Computed values

[r²SCAN] Gd2PbGe2 in P4/mbm: net spin moment = 0.00 μ_B/atom